First-principles data

compound & symmetry & system & functional & remark & maximum local spin moment [μB] \\
\hline
Li$_7$Mn$_5$O$_{12}$ & P2/m & - & HSE06 & - & 2.267 \\
hexagonal gadolinium oxide & - & - & EV93 & - & 6.751 \\
CoH$_6$K$_2$O$_8$P$_2$ & C2/m & - & r2SCAN+rVV10 & - & 2.662 \\
UPO4Cl & Cmcm & (001) surface, 7.0 Å film & PBEsol & - & 1.573 \\
Cs$_2$Mn$_3$Se$_4$ & Ibam & - & TM & not the ground state & 4.359 \\
Cl$_6$Cs$_2$MnTl & - & (110) surface slab, ~8 Å thick, indexed on the ordered crystal's axes & PBEsol+U & - & 3.969 \\
Cu$_6$MnO$_8$ & I4/mmm & Li-for-Cu substitution ($\mathrm{Li_{Cu}}$), 1 in every 12 substituted & r2SCAN & doubtful: the result may have an error that comes from the set-up or the analysis & 3.471 \\
CuFe2S3 & Pnma & neutral Cu vacancy, 24-atom cell & PBEsol & doubtful & 0.394 \\
Cl$_6$CrCs$_2$In & Fm$\bar{3}$m & - & PBEsol+U & not the ground state & 2.866 \\
Br$_{10}$CoY$_6$ (001) & P$\bar{1}$ & 8.4 Å thick layer & r2SCAN & - & 0.320 \\
CaO$_2$V & C2/m & Ti-for-vanadium substitution ($\mathrm{Ti_{V}}$), 1 in every 8 substituted & r2SCAN & - & 2.291 \\
Ba$_3$NaO$_9$Ru$_2$ & P6$_3$/mmc & Sb-for-Ru substitution ($\mathrm{Sb_{Ru}}$), 1 in every 4 substituted & r2SCAN & not the ground state & 1.302 \\
UNCl (uranium nitride chloride) & P4/nmm & (100) face, 3.8 Å thick layer & MS1 & - & 1.979 \\
O$_4$SbTa & Pnna & W-for-Ta substitution ($\mathrm{W_{Ta}}$), 1 in every 8 substituted & r2SCAN & doubtful & 0.442 \\
AsCrSe & Pca2$_1$ & - & LDA+U & - & 3.256 \\
YGaI4 & C2/m & neutral I vacancy (next to 2 Ga and 1 Y), 36-atom cell & r2SCAN+rVV10 & - & 0.102 \\